According to LAK on r2SCAN geometries, a Ga atom (bonded to 5 O at 1.86 to 2.14 Å) in gallium zinc oxide (amorphous, 5 Ga per 1 Zn) (defect-free, quenched sample 7) (remark: such values missed their lab check; a learned potential made the glass) has a ⁷¹Ga quadrupole coupling constant (C_Q) of 22.7 MHz.
According to r2SCAN with semicore states, a Ga atom (bonded to 5 O at 1.83 to 2.28 Å) in indium gallium oxide (amorphous, 1 In per 5 Ga) (defect-free, quenched sample 4) (remark: such values missed their lab check; a learned potential made the glass) has a ⁷¹Ga quadrupole coupling constant (C_Q) of -17.8 MHz.
According to r2SCAN meta-GGA, a Ga atom (bonded to 4 O; 3.16 Å from the defect) at interstitial H (charge +1; as a hydroxyl; nearest metals Ga at 2.4 Å, In at 2.6 Å, Ga at 3.1 Å, Ga at 3.2 Å and In at 3.2 Å) in indium gallium oxide (amorphous, 1 In per 2 Ga) (remark: such values missed their lab check; a learned potential made the glass; includes a lasting rearrangement of the glass) has a ⁷¹Ga quadrupole coupling constant (C_Q) of 13.8 MHz and an EFG asymmetry parameter η of 0.33.
At the r2SCAN with semicore states level, a Ga atom (bonded to 4 O at 1.83 to 1.89 Å) (the lower in coupling of 2 such) in amorphous mixed oxide of indium, gallium and zinc in the atomic proportions 2:3:1 (defect-free, quenched sample 7) (remark: such values missed their lab check; a learned potential made the glass) shows a ⁷¹Ga quadrupole coupling constant (C_Q) of 17.8 MHz.